r2SCAN gives Cd on the Pt site in damiaoite (In2Pt) (12.5% Cd doping) a unit cell dimension a of 6.458 Å, an average distance from the dopant site to its 8 nearest neighbors of 2.914 Å and a lattice volume change on a per-atom basis of 2.175 %.
r2SCAN predicts that Ca on the La site in Ru4LaB4 [P42/n] (1 in every 4 substituted) has a unit cell dimension a of 7.529 Å, a length of lattice vector c of 3.997 Å, an average distance from the dopant site to its 16 nearest neighbors of 3.055 Å and a lattice volume change on a per-atom basis of -0.671 %.
PBEsol predicts that Ir on the Cr site in Cu3Au-type Pt3Cr (1 in every 8 substituted) (remark: doubtful) has a unit cell dimension a of 3.867 Å, an average distance from the dopant site to its 12 nearest neighbors of 2.751 Å and a lattice volume change on a per-atom basis of 0.413 %.
r2SCAN predicts that PdRa2O3 [Immm] has a unit cell dimension a of 4.001 Å, a b of 4.155 Å, a length of lattice vector c of 13.62 Å, a density ρ of 8.896 g/cm^3, a mean NN distance of 2.303 Å and a min. internuclear distance of 2.064 Å.
r2SCAN gives Au4Sc [I4/m] a unit cell dimension a of 6.611 Å, a length of lattice vector c of 4.053 Å, a density ρ of 15.62 g/cm^3, a mean NN distance of 2.886 Å and a min. internuclear distance of 2.882 Å.
PBEsol gives W on the Mo site in lacunar spinel GaMo4S8 [F-43m] (6.25% W doping) a unit cell dimension a of 9.666 Å, an average distance from the dopant site to its 9 nearest neighbors of 2.567 Å and a lattice volume change on a per-atom basis of 0.024 %.
r2SCAN predicts that Ta on the Ti site in TiCaGeO5 [C2/c] (1 in every 4 substituted) has a unit cell dimension a of 6.661 Å, a b of 8.925 Å, a length of lattice vector c of 7.201 Å, an average distance from the dopant site to its 6 nearest neighbors of 1.983 Å and a lattice volume change on a per-atom basis of 1.429 %.
r2SCAN predicts that CdSiP2 [I-42d] has a unit cell dimension a of 5.694 Å, a length of lattice vector c of 10.48 Å, a density ρ of 3.957 g/cm^3, a mean NN distance of 2.334 Å and an average distance between P and its 4 nearest neighbours of 2.411 Å. As measured, CdSiP2 (I-42d) has a = 5.678, c = 10.431 Å (chalcopyrite, 298 K) and a density of 3.97 g/cm³ (chalcopyrite, pycnometric).
r2SCAN predicts that In7AsSb6 [I-4m2] has a unit cell dimension a of 4.599 Å and a length of lattice vector c of 45.31 Å.
r2SCAN predicts that As substituting for O (site 2 of 3) in WPO5 [C2/c] (1 in 20) has a unit cell dimension a of 7.210 Å, a b of 7.898 Å, a length of lattice vector c of 7.363 Å, an average nearest-neighbor distance at the doped site of 2.207 Å and a lattice volume change on a per-atom basis of 2.265 %.
r2SCAN gives Pb on the Ga site in GaAgFr2F6 [Fm-3m] (1 in every 4 substituted) a unit cell dimension a of 9.027 Å, an average distance from the dopant site to its 6 nearest neighbors of 2.335 Å and a lattice volume change on a per-atom basis of 4.298 %.
PBEsol gives Sr on the K site in ZnNaK2F6 [I4/m] (1 in every 6 substituted) a unit cell dimension a of 5.865 Å, a length of lattice vector c of 8.257 Å, an average distance from the dopant site to its 12 nearest neighbors of 2.828 Å and a lattice volume change on a per-atom basis of -0.344 %.
r2SCAN gives AuSbTe2 [Cmmm] a unit cell dimension a of 5.961 Å, a b of 8.490 Å and a length of lattice vector c of 4.281 Å.
r2SCAN predicts that Tl on the In site (next to 10 In and 2 Y) in In7Y [Fm-3m] (1 in every 28 substituted) has a unit cell dimension a of 9.377 Å, an average distance from the dopant site to its 12 nearest neighbors of 3.339 Å and a lattice volume change on a per-atom basis of 0.361 %.
r2SCAN predicts that In on the Cd site in CdBeGe2As4 [I-4] (1 in every 5 substituted) has a unit cell dimension a of 5.680 Å, a length of lattice vector c of 11.22 Å, an average distance from the dopant site to its 4 nearest neighbors of 2.612 Å and a lattice volume change on a per-atom basis of 0.924 %.
r2SCAN predicts that Sb on the Ge site in NiZr4Ge [I422] (1 in every 4 substituted) has a unit cell dimension a of 6.585 Å, a length of lattice vector c of 5.431 Å, an average distance from the dopant site to its 10 nearest neighbors of 2.869 Å and a lattice volume change on a per-atom basis of 1.866 %.